When radium magnesium bismuth hydride (RaMgBiH) [P3m1] is calculated with r2SCAN shifted to the HSE06 gap + SOC, the computed optical absorption onset relative to E$_{g}$ is 0.25 eV, the direct optical absorption onset E$_{onset}$ at 10 μm⁻¹ is 2.15 eV, the linear absorption coefficient (direct transitions, 589 nm) is 9.1 per μm and the theoretical maximum power conversion efficiency of a 0.5 μm thick solar cell from direct absorption is 23.0 %.

We ran r2SCAN shifted to the HSE06 gap on calcium arsenide (Ca$_{2}$As$_{3}$) [P2/c] and found that its computed optical absorption onset relative to E$_{g}$ is 0.41 eV, its direct optical absorption onset E$_{onset}$ at 10 μm⁻¹ is 1.44 eV, its linear absorption coefficient (direct transitions, 589 nm) is 33 per μm and its theoretical maximum power conversion efficiency of a 0.5 μm thick solar cell from direct absorption is 15.9 %.

When C$_{9}$H$_{7}$ClN$_{2}$O$_{2}$ [P$\bar{1}$] is calculated with r2SCAN+rVV10 shifted to the HSE06 gap, the computed optical absorption onset relative to E$_{g}$ is 0.20 eV, the direct optical absorption onset E$_{onset}$ at 10 μm⁻¹ is 2.61 eV, the linear absorption coefficient (direct transitions, 589 nm) is 0.00 per μm and the theoretical maximum power conversion efficiency of a 0.5 μm thick solar cell from direct absorption is 8.4 %.

We ran r2SCAN+rVV10 shifted to the HSE06 gap on rubidium silver rhodium bromide (Rb$_{2}$AgRhBr$_{6}$) [P$\bar{3}$m1] and found that its computed optical absorption onset relative to E$_{g}$ is 0.19 eV, its direct optical absorption onset E$_{onset}$ at 10 μm⁻¹ is 3.05 eV, its linear absorption coefficient (direct transitions, 589 nm) is 0.00 per μm and its theoretical maximum power conversion efficiency of a 0.5 μm thick solar cell from direct absorption is 13.5 %.